First-principles data

formula & space group & theory & result \\
\hline
ZnAu$_{2}$O$_{4}$ & I4$_{1}$/amd & r²SCAN & m$_{h}$* (ab plane) 1.9 m₀; effective hole mass along the crystallographic c axis 2.2 m₀ \\
Co$_{5}$(P$_{2}$O$_{7}$)$_{4}$ & P$\bar{1}$ & r2SCAN+U & average Co Bader charge 1.77 e; average P Bader charge 3.88 e; average O Bader charge -1.42 e \\
Cu$_{2}$GaTeSe$_{2}$ & Cc & r²SCAN & density of states at the Fermi energy 0.45 per eV per atom \\
C$_{16}$H$_{14}$O$_{6}$ & Pba2 & r2SCAN+rVV10 & formation energy -0.3 eV atom⁻¹ \\
CsKNi(CN)4 & C2/c & r2SCAN+SOC & valence-band spin splitting 0.00 meV; valence-band spin-splitting coefficient α 0.00 eV Å; CB spin splitting 0.00 meV; conduction-band spin-splitting coefficient α 0.00 eV Å \\
K$_{3}$Ce$_{2}$MgS$_{6}$ & C2/m & r2SCAN+rVV10 & volume 26 Å³/atom \\
Li$_{2}$SeO$_{3}$ & P$\bar{1}$ & r2SCAN+rVV10 & density of states effective mass of holes 3.4 m₀; effective density of states at the valence band edge at 300 K 1.6e+20 per cm³; E(VB) − E(VB−1) 0.73 eV \\
Y2Cu3In & Fmmm & r²SCAN & average Y Bader charge 1.68 e; average Cu Bader charge -0.81 e; average In Bader charge -0.91 e \\